HfSSe (Se-Hf-S upward) stacked on GaSe in the AbbA CbA configuration, stacking listed bottom to top, anions in uppercase, layers strained to a common in-plane lattice constant
functional: HSE06-D3(BJ) on r²SCAN+rVV10 geometries
remark: not checked against measurements; sensitive to the layer spacing, which this method didn't relax
E − E(AbbA BaC): -20.29 meV per unit cell